LaMnN2 (space group Pmmn) by DFT-r2SCAN => calculated least direct gap 0.70 eV
CaMnN2 (space group R-3m) by DFT-PBE => calculated least direct gap 0.14 eV
SrTc2N4 (space group Cmm2, no. 35) by DFT-HSE06 => calculated least direct gap 1.19 eV
TaI3Br (space group Pm) by DFT-HSE06 => calculated least direct gap 1.67 eV, calculated band gap with spin-orbit coupling 1.21 eV
TlPaF6 (space group R-3m, no. 166) by DFT-r2SCAN => calculated least direct gap 3.41 eV
stannite-type CuZn2InS4 by DFT-HSE06 => calculated least direct gap 2.05 eV, density 4.38 g/cm³, energy above competing phases 3 meV/atom
BaBeTe2 (space group C2/c, no. 15) by DFT-HSE06 => calculated least direct gap 2.62 eV
Hg3AlCl4 (space group P-1, no. 2) by r2SCAN+D4 => calculated least direct gap 1.15 eV
Fr2CsTe2 (space group R-3m, no. 166) by DFT-r2SCAN => calculated least direct gap 1.65 eV
MgNi3O4 (space group Pm-3m) by DFT-r2SCAN => calculated least direct gap 2.53 eV
La2AsO2 (space group C2/m, no. 12) by DFT-HSE06 => calculated least direct gap 0.97 eV, density 5.70 g/cm³, energy above competing phases 40 meV/atom
FeVO3 (space group R-3, no. 148) by DFT-HSE06 => calculated least direct gap 1.86 eV, density 5.11 g/cm³
CsInSn2Se6 (space group P1, no. 1) by HSEsol => calculated least direct gap 2.25 eV, density 5.00 g/cm³ [expt.: CsInSn2Se6 (trigonal): density 5.02 g/cm³ (calculated from X-ray cell)]
KAgPdF6 (space group P312, no. 149) by DFT-HSE06 => calculated least direct gap 2.86 eV
CrReO5 (space group P4/n, no. 85) by r2SCAN+U => calculated least direct gap 0.39 eV
La2MgO4 (space group I4/mmm, no. 139) by DFT-HSE06 => calculated least direct gap 4.46 eV
Hg3BeTe2Cl4 (space group P3m1, no. 156) by DFT-HSE06 => calculated least direct gap 4.01 eV
KLi2As (space group R-3m, no. 166) by DFT-HSE06 => calculated least direct gap 1.13 eV
KSi2N3 (space group Cmc21) by DFT-HSE06 => calculated least direct gap 5.48 eV
RbBiSi2O6 (space group C2, no. 5) by DFT-HSE06 => calculated least direct gap 5.52 eV
B2SeS2 (space group P2_1/m, no. 11) by DFT-HSE06 => calculated least direct gap 2.53 eV
Na2ThS3 (space group Immm, no. 71) by HSEsol => calculated least direct gap 3.45 eV, density 4.45 g/cm³, energy above competing phases 16 meV/atom
BeMo2O4 (space group Ima2, no. 46) by r2SCAN+U => calculated least direct gap 2.01 eV
Rb2MgI4 (space group I4/mmm, no. 139) by DFT-HSE06 => calculated least direct gap 3.81 eV